DFT results

| Compound | Symmetry | Theory | R at λ = 450 nm [%] | R at λ = 550 nm [%] | R at λ = 633 nm [%] | R at λ = 650 nm [%] |
|---|---|---|---|---|---|---|
| monoclinic Ca3 Sn7 Zn2 | P2/m | r²SCAN | 60 | 60 | 67 | 67 |